Simulation summary

Crystal  Space group  Functional  Result
Th₃PaO₈  I4/mmm  r²SCAN  calculated electronic band gap 0.45 eV
K₂MgH₄  I4/mmm  HSE06  calculated electronic band gap 2.31 eV
SrCa₂WO₆  Pc  PBE0  net spin moment 0.00 Bohr magnetons per atom
TlIrSe₃  Cmcm  r2SCAN+rVV10  ΔEf -0.35 eV per atom